Formula	Case	Method	Remark	Log10 of the defect's diffusivity in cm²/s (at 100 °C, Fermi level at the conduction band minimum, with trapping at charge 0)	Log10 of the defect's diffusivity in cm²/s (at 200 °C, Fermi level at the conduction band minimum, with trapping at charge 0)	Log10 of the defect's diffusivity in cm²/s (at 300 °C, Fermi level at the conduction band minimum, with trapping at charge 0)	Log10 of the defect's diffusivity in cm²/s (at 400 °C, Fermi level at the conduction band minimum, with trapping at charge 0)
oxygen vacancy in amorphous InGaZnO₄ (cooling rate 3 K/ps)	168-atom sample no. 8	DD-PBE0 + transition-state theory with r²SCAN prefactors	a learned potential made the glass; not checked against measurements; corrected for the glass's own relaxation	-27.2	-21.1	-17.2	-14.5